Calculated properties

Cu1 Nb2 O6 [#2], Fe substitutional on Cu (Fe(Cu)), 1 in 4 / PBEsol (remark: not the ground state) / substitution energy: -1.24 eV
C5 Zr6 [#12], B substitutional on C (B(C)) (site 1 of 3), 1 in 15 / r²SCAN / substitution energy: 1.31 eV
Cd1 S2 Te2 Zn3 [#156], As substitutional on Te (As(Te)) (site 1 of 2), 1 in 8 / PBEsol / substitution energy: 0.85 eV
Al3 La1 Ni2 [#191], Sr substitutional on La (Sr(La)), 1 in 9 / r2SCAN+SOC / substitution energy: 1.28 eV
La2 O6 Pb1 Ti1 [#146], Bi substitutional on Pb (Bi(Pb)), 1 in 4 / PBEsol / substitution energy: 0.99 eV
B1 Mg2 Ni3 [#166], Pt substitutional on Ni (Pt(Ni)), 1 in 12 / MS-PBEl (remark: doubtful: it includes the strain energy of another functional's geometry) / substitution energy: -0.97 eV
Cd1 Mg1 O8 Zn6 [#6], N substitutional on O (N(O)) (site 5 of 8), 1 in 16 / r²SCAN / substitution energy: 4.98 eV
Ba1 Cd1 O1 Se1 [#186], In substitutional on Cd (In(Cd)), 1 in 8 / r²SCAN / substitution energy: 0.85 eV
SrRu2IrGa4 [R-3m], Pt substituting for Ir, 1 in 4 / PET-OMat-S (machine-learned potential) / substitution energy: -0.38 eV
Al2 C4 Ta5 Ti1 [#156], Ge substitutional on Al (Ge(Al)) (next to 6 Al and 6 Ta), 1 in 8 / PET-OMAD-S (machine-learned potential) / substitution energy: 0.31 eV
Cu2 Hg1 I4 [#111], Ga substitutional on Hg (Ga(Hg)), 1 in 4 / PET-OMat-S (machine-learned potential) / substitution energy: 0.04 eV
Ag2 Mg1 S1 Se3 Si1 [#8], Cl substitutional on Se (Cl(Se)) (site 1 of 2), 1 in 12 / HSE06 / substitution energy: 0.49 eV
C1 Hf1 N2 Nb3 [#5], Si substitutional on C (Si(C)), 1 in 5 / SevenNet-0 (machine-learned potential) / substitution energy: 2.22 eV
MgO2 [Pa-3], Pb substituting for Mg, 1 in 16 / PBEsol / substitution energy: 4.92 eV
Ge1 Mn2 [#194], Ga substitutional on Ge (Ga(Ge)), 1 in 12 / HSE06 (remark: doubtful: it includes the strain energy of another functional's geometry) / substitution energy: -0.26 eV
Mg3 Ni8 Y1 [#160], Ca substitutional on Mg (Ca(Mg)) (next to 4 Mg and 12 Ni), 1 in 12 / r²SCAN / substitution energy: 0.08 eV